DFT results

We ran RPBE + harmonic transition-state theory on rescaled rev-vdW-DF2 geometries and vibrations on outward diffusion of O at the Ru(0001) surface (the most weakly bound atom of an adsorbed layer of 10.5 O atoms/nm² (6 per cell), with the others left on the surface, from its most stable site up to 2.15 Å deep to that on the surface) (remark: not checked against measurements) and found that its common logarithm of the first-order rate constant (s⁻¹) at 200 °C is -0.2, its common logarithm of the first-order rate constant (s⁻¹) at 300 °C is 2.2 and its common logarithm of the first-order rate constant (s⁻¹) at 400 °C is 3.8.